BaAgZn6 in P4/mmm, no. 123 was studied in WC, where its calculated band gap equals 0.00 eV.
Hf3Zr3PdSb2 in P-62m, no. 189 (biaxially strained by +4.5% in the (0001) plane, cell otherwise fixed) was studied in GGA-PBEsol, where its calculated band gap equals 0.00 eV.
Within DSH, SrLaGaO4 in I4mm is found to have a calculated band gap of 6.02 eV.
Within AM05, HfSiO4 in Cmmm, no. 65 is found to have a calculated band gap of 1.69 eV. Measurements on HfSiO4 (amorphous) find a band gap of 6.0 eV.
Ti2CSb in P6_3/mmc, no. 194 was studied in r2SCAN+SOC, where its calculated band gap equals 0.00 eV.
Within HSE06+D3(BJ), C4H6N10 in P2_1/c, no. 14 is found to have a calculated band gap of 2.37 eV.
Within LDA, Sr2FeCrSe6 in Fm-3m is found to have a calculated band gap of 0.00 eV.
Within PBEsol+DMFT, hexagonal Mn3Ge (-0.75% uniaxial strain parallel to [0001]) is found to have a calculated band gap of 0.00 eV. In the lab, unstrained Mn3Ge (phase not stated) shows a band gap of 0 eV (a metal, no gap).
LiHf2Cl6 in P-31m, no. 162 was studied in HSE, where its calculated band gap equals 0.00 eV.
orthorhombic FeSi2 was studied in PBEsol0, where its calculated band gap equals 2.37 eV. Experimentally, it has a band gap of 0.88 eV (thermal gap extrapolated to 0 K, intrinsic resistivity).
Rb3CrO4 in I-42m, no. 121 (at the lattice parameters of K3CrO4) was studied in GGA-PBEsol, where its calculated band gap equals 0.00 eV.
As2TeSeBr2 in P1 was studied in rVV10, where its calculated band gap equals 0.47 eV.
Within mBEEF, Mn2Ga2Si in P-3m1 (spins alternating (11-20) planes) is found to have a calculated band gap of 0.00 eV.
Within SG4, Sb4Te3 in R-3m, no. 166 ([11-20]–[0001] shear strain: +1.8%) is found to have a calculated band gap of 0.00 eV.
CdPb2ZnO4 in Imm2 was studied in HSE, where its calculated band gap equals 2.42 eV.
CsSnSbBr6 in P312 was studied in SCAN, where its calculated band gap equals 2.77 eV.
Within HISS+SOC, La2Zn5Al3 in P-4m2, no. 115 (P = 3 GPa) is found to have a calculated band gap of 0.00 eV.
Within HSE, VGaO3 in R3c (on the lattice of AlGaO3) is found to have a calculated band gap of 2.68 eV.
A15 Cr3Rh ([110]–[001] shear strain: +3%) was studied in HISS, where its calculated band gap equals 0.00 eV. When unstrained Cr3Rh (A15, Pm-3n) is measured, the band gap is 0 eV (a metal, no gap).
MgAg2TiSe4 in I-4, no. 82 was studied in GGA-PBEsol, where its calculated band gap equals 1.01 eV.
ScHTeSe in Cmc21 was studied in r2SCAN0, where its calculated band gap equals 1.80 eV.
Within B3PW91, C2H8CoN2O4Te2 in P21/c (at 8 GPa) is found to have a calculated band gap of 1.90 eV.
Within evGW0@PBEsol, C10H16N2O8Pd in P1 (at 1.5 GPa) is found to have a calculated band gap of 5.60 eV.
Sn3S2Te4 in P3m1, no. 156 was studied in MS-PBEl, where its calculated band gap equals 0.00 eV.
ilmenite-type MgSnO3 in R-3, no. 148 was studied in HSE06@PBE, where its calculated band gap equals 4.45 eV. Experiment gives MgSnO3 (phase not stated) an optical gap of 3.38 eV (film, direct allowed, spray-deposited from 1:1 Mg:Sn solution, annealed at 500 C, Tauc plot).
Within SOGGA, FePt2Zn in P4/mmm, no. 123 ((001) plane strained biaxially by +1.2%) is found to have a calculated band gap of 0.00 eV.
Within r2SCAN+rVV10, CaIr2Sn7 in I4/mmm, no. 139 is found to have a calculated band gap of 0.00 eV.
Within HSE, HgMnSSe in Cm, no. 8 is found to have a calculated band gap of 0.97 eV.
Mg2SnSiAs4 in I-4, no. 82 ((100) plane strained biaxially by -2%) was studied in LDA, where its calculated band gap equals 1.15 eV.
SiHBr3 in P6_3, no. 173 (P = 2 GPa) was studied in r²SCAN, where its calculated band gap equals 4.88 eV.
Mg4MnCd3S4Te4 in Cm, no. 8 (+4.5% uniaxial strain parallel to [010]) was studied in HSE, where its calculated band gap equals 2.28 eV.
Ti4S2Se5Te in P3m1, no. 156 was studied in HSE06+D3(BJ), where its calculated band gap equals 0.00 eV.